a-Al2O3/a-InGaZnO4 stack, O vacancy with added N (charge -1; 2.6 Å into the amorphous Al2O3 from the interface; nearest its centre are N at 0.0 Å, Al at 1.8 Å and Al at 1.9 Å) in a stack
functional: PBEsol on HSE06 geometries
remark: atoms' shifts narrowly missed their lab check; one small model of the interface; includes a wider rearrangement of the stack
initial-state Al 2p binding-energy shift caused by the defect (one atom 1.8 Å from the defect's centre): -0.48 eV
initial-state Al 2p binding-energy shift caused by the defect (one atom 1.9 Å from the defect's centre): -0.15 eV
initial-state Al 2p binding-energy shift caused by the defect (one atom 2.0 Å from the defect's centre): -0.08 eV
initial-state In 3d binding-energy shift caused by the defect (one atom 2.2 Å from the defect's centre): 0.30 eV
initial-state O 1s binding-energy shift caused by the defect (one atom 2.6 Å from the defect's centre, the lower in value of 2 sorts there): 0.00 eV
initial-state O 1s binding-energy shift caused by the defect (one atom 2.6 Å from the defect's centre, the higher in value of 2 sorts there): 0.50 eV

a-Al2O3/a-SiO2 stack, interstitial H (charge -1; 0.3 Å into the amorphous SiO2 from the interface; nearest its centre are H at 0.0 Å, Al at 1.6 Å and Al at 2.0 Å) in a stack
functional: PBEsol on HSE06 geometries
remark: atoms' shifts narrowly missed their lab check; one small model of the interface; includes a wider rearrangement of the stack; atoms move off their sites
initial-state Al 2p binding-energy shift caused by the defect (one atom 1.6 Å from the defect's centre): -0.98 eV
initial-state Al 2p binding-energy shift caused by the defect (one atom 2.0 Å from the defect's centre): -0.41 eV
initial-state O 1s binding-energy shift caused by the defect (one atom 2.5 Å from the defect's centre, the lower in value of 2 sorts there): -1.34 eV
initial-state O 1s binding-energy shift caused by the defect (one atom 2.5 Å from the defect's centre, the higher in value of 2 sorts there): -0.77 eV
initial-state O 1s binding-energy shift caused by the defect (one atom 2.6 Å from the defect's centre): -0.38 eV
initial-state O 1s binding-energy shift caused by the defect (one atom 2.7 Å from the defect's centre, the lower in value of 2 sorts there): -0.99 eV

Al2O3 on GaN(0001), interstitial H (charge -1; 5.0 Å into the amorphous Al2O3 from the interface at the N face (000-1) of GaN; nearest its centre are H at 0.0 Å, Al at 1.8 Å and Al at 2.0 Å) in a stack
functional: PBEsol on HSE06 geometries
remark: atoms' shifts narrowly missed their lab check; one small model of the interface; the glass has partly ordered
initial-state Al 2p binding-energy shift caused by the defect (one atom 2.5 Å from the defect's centre): -0.12 eV
initial-state O 1s binding-energy shift caused by the defect (mean over 2 atoms 2.6 Å from the defect's centre): -0.40 eV
initial-state Al 2p binding-energy shift caused by the defect (one atom 2.6 Å from the defect's centre): -0.36 eV
initial-state Al 2p binding-energy shift caused by the defect (one atom 2.7 Å from the defect's centre): -0.45 eV
initial-state O 1s binding-energy shift caused by the defect (one atom 2.8 Å from the defect's centre, the lower in value of 2 sorts there): -0.49 eV
initial-state O 1s binding-energy shift caused by the defect (one atom 2.8 Å from the defect's centre, the higher in value of 2 sorts there): -0.35 eV